DFT results

compound, symmetry, case, theory, remark, result
ordered In0.25Al0.75As, P3m1, "neutral vacancy on the As sublattice (V_{As}) (site 2 of 4), relative to the pure elements, supercell of 32 atoms", PET-OMat-S (machine-learned potential), -, defect formation energy 3.25 eV
In7PAs4Sb2, R3m, "neutral vacancy on the In sublattice (V_{In}) (site 3 of 7), cell size N_atoms = 42", BEEF-vdW, doubtful, total magnetization of the cell 0.014 Bohr magnetons; maximum local spin moment 0.001 Bohr magnetons
IrKS2, R-3m, "neutral vacancy on the Ir sublattice (V_{Ir}), cell size N_atoms = 28", LDA, "doubtful: the moment doesn't fit the electron count, so bands are partly filled on this k-mesh", total magnetization of the cell 0.803 Bohr magnetons; maximum local spin moment 0.066 Bohr magnetons
HfSc3C2Sb2, P3m1, -, MS-B86bl, -, electronic density of states near the Fermi level (within about 0.4 eV) 0.424 states/eV per atom
Al2Hf5N3, R-3m, "Co substitutional on Al (Co_{Al}), on 1 of 8 sublattice sites", r²SCAN, -, lattice constant a 3.179 Å; cell parameter along the c axis 50.55 Å; average distance from the impurity site to the 12 nearest atoms 3.026 Å; relative variation of the volume per atom -0.379 %
Pt2La3Ge4, C2/m, "(010) surface plane, film thickness 4.3 Å", HSE, doubtful: it includes the strain energy of another functional's geometry, surface energy 1.21 J m⁻²
Mg6Hg4S2TeSe7, Pm, -, MACE-MPA-0 (machine-learned potential), -, polycrystalline transverse sound velocity 1.772 km/s; elastic-constant Debye temperature TD 193.9 K
Ti2WO6, P-31m, -, HSE, -, magnetic moment per atom 0.22 μB/atom